{"formula": "gas-phase reaction [AlMeCl2]2 → 2 AlMeCl2", "xc": "a collision-limit estimate on CCSD(T)//PBE0-D3(BJ)", "remark": "not checked against measurements", "log10 of the upper limit to the high-pressure-limit rate constant (s⁻¹) at 200 °C": 5.7, "log10 of the upper limit to the high-pressure-limit rate constant (s⁻¹) at 300 °C": 8.1, "log10 of the upper limit to the high-pressure-limit rate constant (s⁻¹) at 400 °C": 9.8}
{"formula": "the gas-phase reaction In(SiCl3)Cl2 → InCl2 + SiCl3", "xc": "a collision-limit estimate on r2SCAN-D4//PBE0-D3(BJ)", "remark": "not checked against measurements", "log10 of the upper limit to the high-pressure-limit rate constant (s⁻¹) at 300 °C": -1.0, "log10 of the upper limit to the high-pressure-limit rate constant (s⁻¹) at 400 °C": 2.0}
{"formula": "gas-phase reaction Rh(OAc)3 → Rh(OAc)2 + OAc", "xc": "a collision-limit estimate on PBE0-D3(BJ)", "remark": "not checked against measurements", "log10 of the upper limit to the high-pressure-limit rate constant (s⁻¹) at 400 °C": -1.4}
{"formula": "gas-phase reaction MgCp(SiH3) → MgCp + SiH3", "xc": "a collision-limit estimate on ωB97M-V//PBE0-D3(BJ)", "remark": "not checked against measurements", "log10 of the upper limit to the high-pressure-limit rate constant (s⁻¹) at 200 °C": -12.0, "log10 of the upper limit to the high-pressure-limit rate constant (s⁻¹) at 300 °C": -6.8, "log10 of the upper limit to the high-pressure-limit rate constant (s⁻¹) at 400 °C": -3.2}
{"formula": "the gas-phase reaction Ga(SiCl3)Cl2 → GaCl2 + SiCl3", "xc": "a collision-limit estimate on CCSD(T)//PBE0-D3(BJ)", "remark": "not checked against measurements", "log10 of the upper limit to the high-pressure-limit rate constant (s⁻¹) at 400 °C": -2.9}
{"formula": "gas-phase reaction W(O)Me4 → W(O)Me3 + Me", "xc": "a collision-limit estimate on ωB97M(2)//PBE0-D3(BJ)", "remark": "not checked against measurements", "log10 of the upper limit to the high-pressure-limit rate constant (s⁻¹) at 200 °C": -2.6, "log10 of the upper limit to the high-pressure-limit rate constant (s⁻¹) at 300 °C": 1.2, "log10 of the upper limit to the high-pressure-limit rate constant (s⁻¹) at 400 °C": 3.8}
{"formula": "gas-phase reaction [Ga(CF3)3]2 → 2 Ga(CF3)3", "xc": "a collision-limit estimate on ωB97M(2)//PBE0-D3(BJ)", "remark": "not checked against measurements", "log10 of the upper limit to the high-pressure-limit rate constant (s⁻¹) at 200 °C": 9.4, "log10 of the upper limit to the high-pressure-limit rate constant (s⁻¹) at 300 °C": 11.1, "log10 of the upper limit to the high-pressure-limit rate constant (s⁻¹) at 400 °C": 12.4}
{"formula": "gas-phase reaction [AlMe2(SMe)]2 → 2 AlMe2(SMe)", "xc": "a collision-limit estimate on PBE0-D3(BJ)", "remark": "not checked against measurements", "log10 of the upper limit to the high-pressure-limit rate constant (s⁻¹) at 200 °C": 0.2, "log10 of the upper limit to the high-pressure-limit rate constant (s⁻¹) at 300 °C": 3.7, "log10 of the upper limit to the high-pressure-limit rate constant (s⁻¹) at 400 °C": 6.1}
{"formula": "gas-phase reaction Zr(iPr)(OMe)3 → Zr(OMe)3 + iPr", "xc": "a collision-limit estimate on PBE0-D3(BJ)", "remark": "not checked against measurements", "log10 of the upper limit to the high-pressure-limit rate constant (s⁻¹) at 300 °C": -2.6, "log10 of the upper limit to the high-pressure-limit rate constant (s⁻¹) at 400 °C": 0.7}
{"formula": "gas-phase reaction [Ag(iPr-amd)]2 → 2 Ag(iPr-amd)", "case": "iPr-amd: N,N'-diisopropylacetamidinato", "xc": "a collision-limit estimate on r2SCAN-D4//PBE0-D3(BJ)", "remark": "not checked against measurements", "log10 of the upper limit to the high-pressure-limit rate constant (s⁻¹) at 200 °C": -15.5, "log10 of the upper limit to the high-pressure-limit rate constant (s⁻¹) at 300 °C": -9.1, "log10 of the upper limit to the high-pressure-limit rate constant (s⁻¹) at 400 °C": -4.6}
{"formula": "gas-phase reaction In(SiH3)Cl2 → InCl2 + SiH3", "xc": "a collision-limit estimate on r2SCAN-D4//PBE0-D3(BJ)", "remark": "not checked against measurements", "log10 of the upper limit to the high-pressure-limit rate constant (s⁻¹) at 200 °C": -8.3, "log10 of the upper limit to the high-pressure-limit rate constant (s⁻¹) at 300 °C": -3.7, "log10 of the upper limit to the high-pressure-limit rate constant (s⁻¹) at 400 °C": -0.5}
{"formula": "gas-phase reaction NiI2 → NiI + I", "xc": "a collision-limit estimate on CCSD(T)//PBE0-D3(BJ)", "remark": "not checked against measurements; spin-orbit coupling is treated only roughly; the program warned about an electronic state", "log10 of the upper limit to the high-pressure-limit rate constant (s⁻¹) at 200 °C": -10.2, "log10 of the upper limit to the high-pressure-limit rate constant (s⁻¹) at 300 °C": -5.5, "log10 of the upper limit to the high-pressure-limit rate constant (s⁻¹) at 400 °C": -2.3}